DFT results

1. one H atom on free-standing monolayer h-BN with a four-atom hole (one N and its three neighbours) whose 6 rim atoms are replaced by O, where it lands: r2SCAN+rVV10 distance to the membrane center plane 1.58 Å, Bader charge q on the H atom 0.01 e, magnetic moment in the PAW sphere of H 0.38 μB, shortest guest–sheet H–O distance 3.00 Å, shortest guest–sheet H–B distance 3.32 Å, max. atomic displacement (sheet) 0.02 Å
2. single Ga atom on freestanding pristine monolayer PtS₂ in the 1T phase, where it lands: r2SCAN+rVV10 (remark: this method missed its lab check) atom-to-midplane distance of the sheet 3.08 Å
3. one Co atom on a free-standing pristine WSe₂ monolayer with the trigonal prismatic 1H structure, at the transition state for passing through: r2SCAN+rVV10 atom-to-midplane distance of the sheet 1.70 Å, Co Bader charge 0.17 e, atomic moment of cobalt by Hirshfeld analysis 1.05 μB, N↑ − N↓ 1 μB, nearest-neighbor Co–W distance 2.15 Å, nearest-neighbor Co–Se distance 2.18 Å
4. lone Ti atom on a one-layer-thick, defect-free h-BN membrane without a substrate, at the transition state for passing through: r2SCAN+rVV10 atom-to-midplane distance of the sheet 0.34 Å, Ti Bader charge 1.74 e, atomic moment of titanium by Hirshfeld analysis 0.57 μB, N↑ − N↓ 2 μB, nearest-neighbor Ti–N distance 1.85 Å, nearest-neighbor Ti–B distance 2.06 Å
5. one Hf atom on free-standing graphene with a single C vacancy, where it lands: r2SCAN+rVV10 (remark: this method missed its lab check) atom-to-midplane distance of the sheet 1.52 Å
6. single Pt atom on a pristine 2D GaSe sheet, one monolayer thick and freestanding, at the transition state for passing through: r2SCAN+rVV10 atom-to-midplane distance of the sheet 1.47 Å, Pt Bader charge -0.51 e, atomic moment of platinum by Hirshfeld analysis 0.00 μB, N↑ − N↓ 0 μB, nearest-neighbor Pt–Ga distance 2.42 Å, nearest-neighbor Pt–Se distance 2.52 Å
7. free-standing defect-free H-phase WSe₂ monolayer with one Ru adatom, at 2% biaxial tensile strain, at the transition state for passing through: r2SCAN+rVV10 atom-to-midplane distance of the sheet 0.00 Å, Ru Bader charge 0.02 e, atomic moment of ruthenium by Hirshfeld analysis 0.73 μB, N↑ − N↓ 2 μB, nearest-neighbor Ru–W distance 2.42 Å, nearest-neighbor Ru–Se distance 2.54 Å
8. single Na adatom on substrate-free graphene with a Stone-Wales defect, where it lands: r2SCAN+rVV10 (remark: this method missed its lab check) atom-to-midplane distance of the sheet 2.13 Å
9. Co single atom on defective free-standing 1H-MoTe₂ monolayer with one missing Mo atom, where it lands: r2SCAN+rVV10 (remark: this method missed its lab check) atom-to-midplane distance of the sheet 0.00 Å
10. one Sc atom on free-standing monolayer 1H-WS2 with two S vacancies, one in each face and as close as they can be, where it lands: r2SCAN+rVV10 (remark: this method missed its lab check) atom-to-midplane distance of the sheet 2.16 Å
11. K single atom on defective free-standing 1H-MoSe₂ monolayer with one missing Mo atom, where it lands: r2SCAN+rVV10 (remark: this method missed its lab check) atom-to-midplane distance of the sheet 4.11 Å
12. one He atom on free-standing pristine monolayer h-BN, at the transition state for passing through: r2SCAN+rVV10 distance to the membrane center plane 0.09 Å, Bader charge q on the He atom -0.12 e, shortest guest–sheet He–B distance 1.53 Å, shortest guest–sheet He–N distance 1.58 Å, guest-induced pore widening (mean lateral shift of the nearest atoms away from the guest) 0.11 Å, max. atomic displacement (sheet) 0.51 Å